DFT results

When an N vacancy near the interface of pseudomorphic Al0.5Ga0.5N on GaN(0001) (0.9 Å into the GaN from interface 2, the N face, (000-1), of GaN against Al0.5Ga0.5N, at a site bonded to 1 Al + 3 Ga) is calculated with DFT-HSE06 (remark: one site in one model; this method missed its lab check), the Fermi contact coupling of 69Ga at the atom carrying the most spin, charge state 0 is 1447.8 MHz. We ran DFT-HSE06 on the V_O + 2H defect close to the β-Ga2O3(-201)/amorphous SiO2 interface (1.0 Å into the β-Ga2O3 from interface 1) (remark: one site in one model; the passivant doesn't stay bonded at the defect; the defect moves or rebonds away from this site; its depth differs with its charge; this method missed its lab check) and found that its Fermi contact coupling of 69Ga at the atom carrying the most spin, charge state +3 is 5667.6 MHz. We ran DFT-HSE06 on a V_N–F complex near the SiO2/polar GaN interface (5.9 Å into the GaN from interface 2, the N face, (000-1), of GaN against SiO2) (remark: one site in one model; this method missed its lab check) and found that its Fermi contact coupling of 69Ga at the atom carrying the most spin, charge state +1 is 1890.8 MHz.